Simulation summary

According to r²SCAN, for the best-conducting or the mean polarisation, trigonal K6HCl3 (space group P3m1, trigonal) has an interband onset energy (interband ε₂ = 1, best-conducting or average polarisation) of 4.89 eV and a lowest plasmon energy for the most conductive or the average polarisation of 1.79 eV.

According to r²SCAN+rVV10, for the best-conducting or the mean polarisation, rhombohedral Hg2InNbF6 (space group R3, rhombohedral) has an interband onset energy (interband ε₂ = 1, best-conducting or average polarisation) of 0.53 eV and a lowest plasmon energy for the most conductive or the average polarisation of 4.65 eV.

At the PBEsol, for the best-conducting or the mean polarisation level, orthorhombic RbBa2Si2Cl (space group Cmmm, orthorhombic) (wavelength: 633, thickness: 10) shows an interband onset energy (interband ε₂ = 1, best-conducting or average polarisation) of 0.42 eV.

According to r²SCAN, for the best-conducting or the mean polarisation, trigonal GeNbS4 (space group P-3m1, trigonal) has an interband onset energy (interband ε₂ = 1, best-conducting or average polarisation) of 0.57 eV.

According to r²SCAN, for the best-conducting or the mean polarisation, orthorhombic Sr2Cu3O5 (space group Cmmm, orthorhombic) has an interband onset energy (interband ε₂ = 1, best-conducting or average polarisation) of 1.87 eV and a lowest plasmon energy for the most conductive or the average polarisation of 2.86 eV.

At the r²SCAN, for the best-conducting or the mean polarisation level, hexagonal BaAlGe (space group P-6m2, hexagonal) shows an interband onset energy (interband ε₂ = 1, best-conducting or average polarisation) of 0.72 eV and a lowest plasmon energy for the most conductive or the average polarisation of 11.24 eV.

According to r²SCAN, for the best-conducting or the mean polarisation, NbSiS4 (space group P-3m1) has an interband onset energy (interband ε₂ = 1, best-conducting or average polarisation) of 0.54 eV.

According to r²SCAN+rVV10, for the best-conducting or the mean polarisation, TiO (space group P-62m) has an interband onset energy (interband ε₂ = 1, best-conducting or average polarisation) of 0.58 eV and a lowest plasmon energy for the most conductive or the average polarisation of 5.47 eV.

At the r²SCAN, for the best-conducting or the mean polarisation level, monoclinic TaBr2F (space group C2/m, monoclinic) shows an interband onset energy (interband ε₂ = 1, best-conducting or average polarisation) of 5.13 eV and a lowest plasmon energy for the most conductive or the average polarisation of 1.38 eV.

At the r²SCAN+rVV10, for the best-conducting or the mean polarisation level, trigonal Li2TaN2 (space group P-3m1, trigonal) shows an interband onset energy (interband ε₂ = 1, best-conducting or average polarisation) of 2.66 eV and a lowest plasmon energy for the most conductive or the average polarisation of 2.17 eV.

According to r²SCAN, for the best-conducting or the mean polarisation, cubic BeAlB (space group F-43m, cubic) has an interband onset energy (interband ε₂ = 1, best-conducting or average polarisation) of 2.59 eV.

At the r²SCAN+rVV10, for the best-conducting or the mean polarisation level, tetragonal Li4CoH4 (space group I4/m, tetragonal) shows an interband onset energy (interband ε₂ = 1, best-conducting or average polarisation) of 0.40 eV and a lowest plasmon energy for the most conductive or the average polarisation of 14.39 eV.

At the r²SCAN+rVV10, for the best-conducting or the mean polarisation level, trigonal Ba4Hg2Te3 (space group P-3m1, trigonal) shows an interband onset energy (interband ε₂ = 1, best-conducting or average polarisation) of 0.40 eV and a lowest plasmon energy for the most conductive or the average polarisation of 10.38 eV.

According to r²SCAN+rVV10, for the best-conducting or the mean polarisation, hexagonal BaPtP (space group P-6m2, hexagonal) has an interband onset energy (interband ε₂ = 1, best-conducting or average polarisation) of 0.80 eV and a lowest plasmon energy for the most conductive or the average polarisation of 12.29 eV.

At the r²SCAN+rVV10, for the best-conducting or the mean polarisation level, cubic Y3GeC (space group Pm-3m, cubic) shows an interband onset energy (interband ε₂ = 1, best-conducting or average polarisation) of 0.54 eV and a lowest plasmon energy for the most conductive or the average polarisation of 10.56 eV.

At the r²SCAN+rVV10, for the best-conducting or the mean polarisation level, orthorhombic Na3PoTe2 (space group Cmcm, orthorhombic) shows an interband onset energy (interband ε₂ = 1, best-conducting or average polarisation) of 4.66 eV and a lowest plasmon energy for the most conductive or the average polarisation of 3.92 eV.